DFT results

| compound | symmetry | functional | result |
|---|---|---|---|
| monoclinic ordered Sn<sub>1.5</sub>Ge<sub>0.5</sub>S<sub>3</sub> | P2<sub>1</sub>/m | r2SCAN+rVV10 shifted to the HSE06 gap | zero-frequency electronic refractive index 2.99; ion-clamped dielectric constant 8.92; n at 589 nm 3.24; long-wavelength refractive-index anisotropy 0.224; 589 nm birefringence 0.311; E<sub>onset</sub> (direct absorption, α = 1/μm) 1.22 eV |
| orthorhombic Ca<sub>4</sub>Pt<sub>3</sub>Ag | Pmm2 | r²SCAN | Fermi-level DOS including spin-orbit effects 0.27 per eV per atom |
| triclinic ZnV<sub>2</sub>O<sub>4</sub> | P1 | HSE | computed direct gap E<sub>g</sub>^dir 2.63 eV |
| hexagonal Cs<sub>3</sub>Sb | P6<sub>3</sub>/mmc | r2SCAN+rVV10 | cell volume per atom 54 Å^3/atom |
| orthorhombic Sr<sub>2</sub>Rh<sub>3</sub>Ge<sub>2</sub> | Pmma | r²SCAN | unscreened plasma energy of the conduction electrons 2.49 eV; minimum principal-axis bare plasma energy ħω_p,min 2.22 eV; energy of the lowest-lying plasmon 12.35 eV; LSPR quality factor −ε′/ε″ (λ = 633 nm) 0.07; α<sub>s</sub> (opaque sample) 46 %; daylight transmittance of a 10 nm film 29 % |
| monoclinic Ba<sub>2</sub>ZnF<sub>8</sub> | C2/m | r²SCAN | magnetic moment per atom 0.0 μB/atom |
| tetragonal CoPtCu | P4/nmm | r²SCAN | density of electronic states at ε<sub>F</sub> 0.54 per eV per atom |
| C16H10S2 | P-1 | r2SCAN+rVV10 | single-crystal elastic constant C45 -2.6 GPa; single-crystal elastic constant C46 0.6 GPa; single-crystal elastic constant C56 -1.4 GPa |
| cubic V<sub>6</sub>AlP | Pm-3 | r2SCAN + SOC | orbital moment per V atom (M ∥ a) -0.002 Bohr magnetons |
| orthorhombic ScNiAl | Pnma | r²SCAN | interband ε<sub>2</sub> at 0.5 eV 58; interband ε<sub>2</sub> at 0.75 eV 44; interband ε<sub>2</sub> at 1 eV 42; interband ε<sub>2</sub> at 1.25 eV 36; interband ε<sub>2</sub> at 1.5 eV 27; interband ε<sub>2</sub> at 2 eV 22 |
| rhombohedral Na<sub>4</sub>Ce<sub>3</sub>HoS<sub>8</sub> | R-3m | r²SCAN | cell volume per atom 24 Å^3/atom |
| monoclinic CuPS<sub>4</sub> | C2/c | r2SCAN+rVV10 | splitting of the top two valence bands 0.00 eV |